Simulation summary

Compound  System  Theory  Remark  Energy barrier measured from the adsorbed state [eV]  ETS − E(separated reactants) [eV]  Reverse barrier height with respect to the products in their adsorbed state [eV]  Overall reaction barrier, maximum energy rise from any state to a subsequent state, including product desorption [eV]
silanol-terminated SiO2(101) in the α-cristobalite structure, αOH = 4.9 OH/nm² (single silanols only)  reaction O-SiH2(NEt2)* + O → O-SiH(NEt2)* + OH (hydrogen abstraction by a radical; following O-H* + SiH2(NEt2)2 → O-SiH2(NEt2)* + HNEt2; the grafted Si is bonded to one O of the surface), A = 1.63 nm² per surface cell  HSE06-D3(BJ)//r²SCAN+rVV10  not checked against measurements; a lower path may exist; a spin crossing wasn't calculated; the path was followed in a higher electronic state; the saddle may be that of another motion  -0.01  -0.09  6.31  5.93